{"formula": "Cs4Ca4AsPSb2", "sg": "Aem2", "xc": "HSE06 hybrid DFT", "theoretical energy band gap [eV]": 2.22}
{"formula": "rhombohedral strontium lutetium oxide (Sr3Lu4O9)", "sg": "R3", "xc": "HSE06 hybrid DFT", "theoretical energy band gap [eV]": 4.99}
{"formula": "triclinic In2Ga2B4AsP7", "sg": "P1", "case": "P1 order with 32% unlike pairs", "xc": "r2SCAN meta-GGA", "remark": "doubtful: a label or description may not fit the structure that was computed", "theoretical energy band gap [eV]": 0.67}
{"formula": "tetragonal PtLi8 intermetallic", "sg": "I4/mmm", "case": "-1.2% biaxial strain in the (001) plane", "xc": "r2SCAN meta-GGA", "theoretical energy band gap [eV]": 0.00}
{"formula": "tetragonal tantalum nitride (Ta4N3)", "sg": "I4/mmm", "xc": "MS-B86bl", "theoretical energy band gap [eV]": 0.00}
{"formula": "monoclinic SeBr3", "sg": "Cm", "case": "at 2 GPa", "xc": "sX-LDA", "theoretical energy band gap [eV]": 2.01}
{"formula": "orthorhombic sodium telluride (NaTe)", "sg": "Pbam", "xc": "HSE06 hybrid DFT", "theoretical energy band gap [eV]": 0.76}
{"formula": "tetragonal strontium platinum lithium antimonide (Sr2Pt3LiSb4)", "sg": "P-4m2", "xc": "HISS+SOC", "theoretical energy band gap [eV]": 0.00}